{"formula": "Si1−xGex (x = 0.59375)/silicon heterojunction on a (001) Si0.75Ge0.25 substrate", "xc": "HSE06 with spin–orbit coupling", "electron barrier from the first layer into the second layer [eV]": -0.367, "hole barrier from the first layer into the second layer [eV]": 0.495, "theoretical bandgap of the first layer [eV]": 0.834, "theoretical bandgap of the second layer [eV]": 0.961}